First-principles data

[r2SCAN] La9AlSn2 [P4/mmm], In substituting for Sn, 1 in 4: substitutional energy = 0.62 eV
[PBEsol] BaMg6Zn4 [P-6m2], neutral magnesium antisite on the zinc site (8-fold site), 33-atom cell, chemical potentials of the pure elements: energy of formation = 0.48 eV